DFT results

[HISS] Pd2PtHf [I4/mmm]: calculated energy gap = 0.00 eV
[r2SCAN] Zn2Ni3CdMg2 [Immm]: D_calc = 6.989 g/cc, average nearest-neighbor distance = 2.561 Å, cell parameter a = 3.389 Å, b lattice parameter = 4.050 Å, unit-cell parameter c = 16.19 Å, mean distance d_avg of the 12 nearest atoms from the Ni site = 2.722 Å
[PBEsol] VHf3Ta2C3 [P3m1]: calculated energy gap = 0.00 eV
[HSE06] Al2Zn2Ba [P4/mmm]: calculated energy gap = 0.00 eV
[OFR2] CoPt2Mo [P4/mmm]: net magnetic moment μ = 0.58 μ_B/atom
[PBEsol] ordered BeSn0.5Si0.5P2 [I-4]: Debye temperature from elastic constants = 527.1 K
[PET-OMAD-S (machine-learned potential)] Pb2AsI [R-3m]: compression modulus = 36 GPa
[PBEsol] Cu2LaAsP [I4mm]: minimum optical phonon frequency ω_min at the Γ point (imaginary modes negative) = 83.75 cm-1, phonon-limited basal-plane resistivity at 300 K = 39.42 μΩ·cm, phonon-limited resistivity along the c axis at 300 K = 17.75 μΩ·cm, e-ph coupling constant = 0.449, electronic mean free path at T = 300 K = 6.310 nm
[optB86b-vdW] ZrSe5 [Cmcm]: formation energy per atom = -0.71 eV per atom
[r2SCAN] KNaS [P63/mmc]: formation energy per atom = -1.25 eV per atom
[vdW-DF-C09] SnMgPb2Te4 [R3m]: CBM effective mass = 0.15 mₑ
[PBEsol] PdPt8 [I4/mmm] (remark: without LO-TO splitting): maximum zone-center phonon frequency (no LO-TO splitting) = 191 cm-1
[PBEsol] CrMo3 [Immm]: electronic density of states near the Fermi level (within about 0.2 eV) = 0.687 states/eV per atom, Fermi-surface average of v_F = 5.951 10⁵ m/s
[M11-L] Cu2GeS2Se [Imm2], +1% biaxial strain parallel to (001): electronic density of states near the Fermi level (within about 0.2 eV) = 0.045 states/eV per atom
[r2SCAN] AlTlS2 [I-4m2]: cell volume per atom = 23.1 Å³ per atom
[PBEsol+DMFT] NiMg2N2 [C2/m]: largest screened d-shell local moment in the paramagnetic phase = 0.066 Bohr magnetons, max. d-shell μ_inst = 1.053 Bohr magnetons, m*/m_band = 1.259
[Stillinger-Weber (force field)] CdHg2Zn2S5 [R3m]: C44 = 26.48 GPa, Poisson's ratio (Voigt–Reuss–Hill average) = 0.328, longitudinal sound velocity v_l (polycrystalline) = 4.575 km/s, speed of sound (shear waves, polycrystal) = 2.315 km/s, Debye temperature from elastic constants = 272.5 K
[SevenNet-0 (machine-learned potential)] PdLiRbF6 [P312]: compression modulus = 25 GPa
[LDA] YLiS2 [I4_1/amd], +0.8% biaxial strain parallel to (001): cell volume per atom = 19.4 Å³ per atom
[HSE06] RbBC [P6_3/mmc]: calculated direct band gap = 1.134 eV
[HSE03] SnPb5Te6 [P-31m]: maximum phonon frequency at Γ (simulation cell) = 107.7 cm-1, enthalpy of mixing ΔH_mix from the P63/mmc end members PbTe and SnTe = 1.932 meV/atom
[HSE06] ordered SrMg0.5Cd0.5Al4 [Immm]: calculated energy gap = 0.00 eV
[r2SCAN] ScGaCu2Te4 [I-4]: calculated direct band gap = 1.193 eV
[r2SCAN] InNaRb2I4 [P2/m], +0.75% biaxial strain parallel to (100) (remark: without LO-TO splitting): maximum zone-center phonon frequency (no LO-TO splitting) = 110 cm-1
[r2SCAN] PtLaSi3 [Fmm2]: electronic density of states near the Fermi level (within about 0.4 eV) = 0.272 states/eV per atom
[PET-OMAD-S (machine-learned potential)] Al3ZnRu2 [Cmmm] (remark: without LO-TO splitting): maximum zone-center phonon frequency (no LO-TO splitting) = 375 cm-1
[PBEsol+SOC] Al3Ni5 [Im-3m]: electronic density of states near the Fermi level (within about 0.2 eV) = 0.586 states/eV per atom
[LDA+U+SOC] Co4MnGd [F-43m] (remark: not the ground state): net magnetic moment μ = 2.63 μ_B/atom
[r2SCAN] Cu3La2Ge [Pmm2]: formation energy per atom = -0.42 eV per atom
[HSE06] ScYGe2O7 [C2], -0.8% biaxial strain parallel to (001): cell parameter a = 6.739 Å, b lattice parameter = 8.789 Å, unit-cell parameter c = 4.932 Å, D_calc = 4.537 g/cc, average nearest-neighbor distance = 1.818 Å, min. O–1NN distance = 1.741 Å
[r2SCAN] CdFrCl3 [Pm-3m]: cell parameter a = 5.285 Å, D_calc = 4.970 g/cc, average nearest-neighbor distance = 2.861 Å, min. Cd–1NN distance = 2.642 Å, largest Cd–ligand distance in the first coordination shell = 2.642 Å
[LDA] AgCuAl [Cc] (remark: doubtful: it includes the strain energy of another functional's geometry): formation energy per atom = -0.13 eV per atom